crystal & system & method & remark & result \\
\hline
hydroxylated monoclinic HfO2(001), with 7.6 bridging OH per nm², then modified (OH replaced by Br: 5.7 per nm²) & recoil ejection of HfBr from the surface, kick along the outward surface normal applied to HfBr as a unit, bridging ligands included, 4 Hf-O, 1 Hf-Br and 1 Br-Hf surface bonds, Hf 2.67 Å beneath the topmost atom, 1.06 nm² supercell, T = 0 K & r2SCAN molecular dynamics & not checked against measurements; may be off, as the trajectory didn't conserve energy well & estimated outward kinetic energy of the ejected HfBr$_2$O after a recoil of 15.82 eV 0.74 eV \\
first transition state in the aqueous cleavage of the Si-O bond of Si(CH3)2(OH)-OSiH3 (a cluster model of a low-k organosilicate) by HO2⁻ (keeping its O-O bond) & 3 further explicit waters, etchant at 1 mol/L, associative path; at this point: Si-O forms & ωB97M-V/SMD//B3LYP-D4 & - & Wiberg bond index of the Si–O bond to the leaving group 0.61; intrinsic atomic orbital (IAO) charge on the Si center 1.67 e; IAO-derived partial atomic charge on the O being displaced -1.03 e; Wiberg index for the partially formed Si-O bond 0.21 \\